Calculated properties

Nb2ScLuSi2 (space group Pmma) by GGA-PBEsol (remark: doubtful: the cells may differ in a second way, such as a distortion that only some of them made, so their differences needn't come from the stated change) → energy relative to the P4mm ordering 0.895 meV atom⁻¹